With DFT-PBE, we obtain for the PtNiSi2 (100) surface [No. 31] (5.2 Å thick film) a surface energy of 1.6 J/m².

With SevenNet-0 (machine-learned potential), we obtain for the (110) face of vacancy-ordered double perovskite cesium hexabromoplatinate(IV) (7.5 Å thick film) a surface energy of 0.1 J/m².

With DFT-PBE, we obtain for the AlMo (100) surface [No. 65] (9.9 Å thick film) a surface energy of 2.2 J/m².

With DFT-PBEsol, we obtain for the (001) face of bismuth antimonide (BiSb) [No. 13] (6.4 Å thick film) a surface energy of 0.3 J/m².

With DFT (LDA), we obtain for the Ga2AlP3 (010) surface [No. 44] (11.7 Å thick film) (remark: doubtful: it includes the strain energy of another functional's geometry) a surface energy of 1.0 J/m².

With DFT (r2SCAN), we obtain for the (100) surface of In4GaSb5 [Imm2] (6.8 Å film) (remark: doubtful: it includes the strain energy of another functional's geometry) a surface energy of 0.5 J/m².

With PET-OMat-S (machine-learned potential), we obtain for the alpha-quartz silicon(IV) oxide (0001) surface (10.9 Å thick film) a surface energy of 2.2 J/m². Experiment gives SiO2 (quartz, P3121) a mean surface energy of 0.78 J/m² (powder).

Calculations on the IrNiGaBi (100) surface [No. 31] (7.8 Å thick film) with WC (remark: doubtful: it includes the strain energy of another functional's geometry) yield a surface energy of 1.0 J/m².